| compound | symmetry | system | functional | result |
|---|---|---|---|---|
| CaCs$_{2}$ClI$_{3}$ | Immm | - | DFT (PBEsol) | electron band mass 0.33 m₀ |
| Cd3ZnO4 | Pmn21 | Au substituting for Zn, 1 in 4 | PET-OMat-S (machine-learned potential) | substitution energy 4.07 eV |